DFT results

LAK on r²SCAN geometries run on amorphous indium gallium zinc oxide with an atomic ratio of In:Ga:Zn = 1:2:1, O atom (bonded to 1 In, 1 Ga and 1 Zn; 3.61 Å from the defect) at interstitial H (charge -1; as a hydroxyl; nearest metals Ga at 2.2 Å, Zn at 2.4 Å, Zn at 2.5 Å, Ga at 2.5 Å and Zn at 2.6 Å) (remark: such values missed their lab check; a learned potential made the glass; metals trap two of the electrons, and in HSE06 such forms are almost never as stable as charge +1; includes a lasting rearrangement of the glass) finished: nuclear quadrupole coupling constant C_Q of ¹⁷O = 5.16 MHz
PBEsol on HSE06 geometries run on amorphous Al2O3/amorphous InGa3Zn2O8 heterostructure, O vacancy (charge 0; 0.2 Å into the amorphous InGa3Zn2O8 from the interface; nearest its centre are Ga at 1.4 Å, Zn at 1.9 Å and O at 2.0 Å) in a stack (remark: atoms' shifts narrowly missed their lab check; one small model of the interface) finished: initial-state ΔBE(O 1s) due to the defect (single atom, lower ΔBE of 2 site types 3.3 Å from defect center) = -0.29 eV, defect-induced initial-state O 1s binding-energy shift for one atom 3.3 Å from the defect center (higher-valued of 2 site types at that distance) = -0.11 eV, initial-state shift in the 1s binding energy of one oxygen atom caused by the defect centered 3.5 Å away = 0.06 eV, initial-state shift in the 2p binding energy of one gallium atom caused by the defect centered 3.7 Å away = -0.01 eV, initial-state shift in the 3d binding energy of one indium atom caused by the defect centered 3.8 Å away = 0.27 eV
ωB97X-D3(BJ) run on gaseous WO(C2H5)2F2 finished: μ_tot = 2.55 D
PBEsol on HSE06 geometries run on rutile germania, Si(Ge)–Al(Ge) center, charge 0, spin 1/2, about Cs symmetry, nucleus: Si with 6 O at 1.75 to 1.94 Å, part of the defect, 1.94 Å from the atom with the most spin (remark: the isotropic part lacks core polarization) finished: A_iso(²⁹Si) = 11.5 MHz, A_dip(²⁹Si) (A∥ = A_iso + 2A_dip) = -0.10 MHz
r²SCAN+rVV10 run on 3-atom Pd nucleus on a Rh(111) substrate, best structure from the search, no reaction with the substrate (remark: this method missed its lab check; the slab's magnetism may be an artefact; this method wrongly makes the bulk metal magnetic) finished: formation energy per atom with respect to bulk metal = 0.46 eV
RPBE//rev-vdW-DF2 run on loss of one O atom from adsorbed OC(O)CC(O)O to the Ir(100) surface, leaving OC(O)CCO* and O* (remark: the saddle has no imaginary mode on a rigid slab) finished: intrinsic activation energy of the surface step, from the adsorbed reactant = 0.74 eV
transition-state theory on RPBE with r²SCAN+rVV10's prefactor run on a single Pd adatom on Au(111) (remark: the same calculation in r2SCAN+rVV10 missed its lab check on barriers; only a scale, as the barrier is under 3 kT) finished: single-path hopping rate in the most favourable direction at 250 °C = 2.2e+11 s⁻¹, single-path hopping rate in the most favourable direction at 400 °C = 3.8e+11 s⁻¹
HSE06 run on fluorite cerium dioxide, point defect Sc(Ce), μ_tot(q = 0) = 1 μB, μ_tot(q = -1) = 0 μB (remark: such values missed their lab check) finished: effective phonon energy at charge 0, 0/-1 configuration coordinate = 28 meV, structural relaxation energy of the q = -1 state from the atomic positions of the q = 0 state = 1.53 eV, Huang–Rhys factor S for relaxation in charge state -1 from the geometry of charge state 0 = 47, effective phonon energy at charge -1, 0/-1 configuration coordinate = 31 meV, photoluminescence linewidth at 0 K for recombination of a conduction-band electron with the defect in charge state 0 = 0.56 eV
rev-vdW-DF2 run on RuCl2(CO)3(ads) → RuCl(CO)3(ads) + Cl(ads) on RuAl(110) with mixed Al/Ru termination (remark: this method missed its lab check; the barrier may be too low, as DFT didn't follow the whole path; it probably has a faster way to split) finished: intrinsic activation energy of the surface step, from the adsorbed reactant = 0.10 eV, transition-state energy relative to the gas-phase reactant = -4.79 eV
r²SCAN+rVV10 run on substrate-free Hf0.5Zr0.5O2 film with a thickness of 6 cation layers, cut parallel to the (100) plane of the polar Pca21 crystal, polar axis c, alternating Hf and Zr cation planes, 1×2 surface supercell, unpassivated, 1 Be_Hf + 1 V_O per 51 Å² cell, dopants in the middle layers (remark: not checked against measurements; the doped film is only metastable) finished: average effective coordination number (ECN) of beryllium atoms = 3.7, ⟨d_bond⟩ of Be = 1.659 Å, average Bader charge of Be = 1.74 e, minimum distance between Be and the oxygen vacancy = 4.73 Å, mean bond-vector change far from the dopant atoms = 0.13 Å
r²SCAN run on amorphous indium gallium zinc oxide with an atomic ratio of In:Ga:Zn = 2:1:3, O atom (bonded to 1 In and 2 Zn; to 1 In, 1 Ga and 2 Zn without the defect; 3.53 Å from the defect) at an O vacancy holding one H (charge -1; as H on metal; the missing O was bonded to 2 In and 1 Ga; nearest metals In at 1.9 Å, Ga at 1.9 Å, In at 2.4 Å, Zn at 2.6 Å and Zn at 3.3 Å) (remark: such values missed their lab check; a learned potential made the glass; it may ionize in a larger cell; metals trap two of the electrons, and in HSE06 such forms are almost never as stable as charge +1) finished: nuclear quadrupole coupling constant C_Q of ¹⁷O = -4.49 MHz, ηQ = 0.70
r²SCAN run on Pd2Si (palladium silicide) (P-62m), Fe2P-type, uniaxial tension along [0001], other stress components relaxed (remark: past the first instability in r2SCAN) finished: lowest phonon frequency at 12.5% tensile strain (small-supercell wavevectors, translational modes excluded, negative if imaginary) = -0.45 THz, lowest phonon frequency at 15% tensile strain (small-supercell wavevectors, translational modes excluded, negative if imaginary) = -2.05 THz, lowest phonon frequency at 22.5% tensile strain (small-supercell wavevectors, translational modes excluded, negative if imaginary) = -3.88 THz, lowest phonon frequency at 35% tensile strain (small-supercell wavevectors, translational modes excluded, negative if imaginary) = -5.37 THz
r²SCAN run on a-GaZnO (Ga:Zn = 1:5), O atom (bonded to 1 Ga and 3 Zn at 1.84 to 2.15 Å), defect-free, melt-quenched sample 4 (remark: such values missed their lab check; a learned potential made the glass) finished: nuclear quadrupole coupling constant C_Q of ¹⁷O = -2.71 MHz, ηQ = 0.64
PBEsol on HSE06 geometries run on periclase (magnesium oxide), point defect Na(Mg), charge 0, spin 1/2, about Cs symmetry, nucleus: O with 5 Mg at 2.02 to 2.12 Å and 1 Na at 2.21 Å, 3.09 Å from the atom with the most spin (remark: HSE06, which gave the structure, may spread the hole too far; its structure isn't quite that of the measured centre) finished: ¹⁷O A_iso = -1.19 MHz, ¹⁷O anisotropic HFCC A_aniso (A∥ = A_iso + 2A_aniso) = -6.83 MHz, Voronoi spin population of the atom = 0.045 electrons
HSE06 on r²SCAN geometries run on a-GaZnO (Ga:Zn = 5:1), O atom (bonded to 2 Ga and 1 Zn; 2.60 Å from the defect) at interstitial H (charge +1; as a hydroxyl; nearest metals Ga at 2.4 Å, Ga at 2.5 Å, Ga at 2.9 Å, Ga at 3.1 Å and Zn at 3.3 Å) (remark: such values missed their lab check; a learned potential made the glass) finished: nuclear quadrupole coupling constant C_Q of ¹⁷O = 5.00 MHz
HSE06 on r²SCAN geometries run on amorphous indium gallium zinc oxide with an atomic ratio of In:Ga:Zn = 1:1:4, O atom (bonded to 2 In and 2 Zn; 3.44 Å from the defect) at an O vacancy (charge 0; the missing O was bonded to 2 In and 2 Zn; nearest metals In at 1.5 Å, Zn at 1.8 Å, Zn at 2.2 Å, Ga at 3.0 Å and In at 3.1 Å) (remark: such values missed their lab check; a learned potential made the glass) finished: nuclear quadrupole coupling constant C_Q of ¹⁷O = -4.26 MHz